Calculated properties

1. HgCd₂Mg₃Te₆ in P3m1, Cd_{Hg}⁰ defect, 48-atom simulation cell, with respect to the elemental phases: AM05 (remark: doubtful: it includes the strain energy of another functional's geometry) E_f -0.48 eV
2. Ga₃AlIn₂N₂As₄ in P1: r²SCAN (remark: doubtful: it includes the strain energy of another functional's geometry) heat of formation -0.32 eV/atom
3. Pd₃Co₄ in Immm, (010) slab, film thickness 8.8 Å: MEAM (force field) E_surf 2.03 J/m²
4. ZnCuRhLa in R3m, (112̄0) slab, film thickness 4.3 Å: PBEsol E_surf 1.32 J/m²
5. TaTiGe in I4/mmm: r²SCAN unit cell dimension a 3.796 Å, unit-cell parameter c 14.18 Å
6. altaite (PbTe), (110) slab, film thickness 11.4 Å: PBEsol ionisation energy 4.55 eV [expt.: PbTe (Fm-3m): ionisation energy 5 eV (sum of gap and electron affinity)]
7. ZnCd₇S₇Te in R3m: r²SCAN unit cell dimension a 4.164 Å, unit-cell parameter c 82.21 Å
8. Ba₃SiO₅ in I4/mcm, Na_{Ba} defect (10-fold site), 1 in every 12 substituted: PBEsol net spin magnetization integrated over the cell 1 Bohr magnetons, highest spin magnetic moment among all atomic sites 0.230 Bohr magnetons
9. MnCs₂F₂Cl₄ in I4/mmm, V_{Mn}⁰ defect, 36-atom simulation cell: HSE06 net spin magnetization integrated over the cell 13 Bohr magnetons, highest spin magnetic moment among all atomic sites 2.850 Bohr magnetons
10. AgFrS in Cmcm, (100) slab, film thickness 10.7 Å: HSE12 calculated energy gap 2.92 eV
11. TaCs₂Cl₆ in P3̄m1: r²SCAN unit cell dimension a 7.224 Å, unit-cell parameter c 6.014 Å, density 4.029 g/cm³, average distance from each atom to its closest neighbor 2.681 Å, mean interatomic distance between cesium and its 12 nearest neighbouring atoms 3.669 Å
12. Al₃InP₂As₂ in P4̄m2, V_{Al}⁰ defect (next to 4 P), 32-atom simulation cell: sX-LDA (remark: doubtful: the moment doesn't fit the electron count, so bands are partly filled on this k-mesh) calculated widest DOS gap near the Fermi level E_F 1.179 eV, calculated ε(lowest unoccupied) − ε(highest occupied) 0.000 eV, net spin magnetization integrated over the cell 0.745 Bohr magnetons, highest spin magnetic moment among all atomic sites 0.124 Bohr magnetons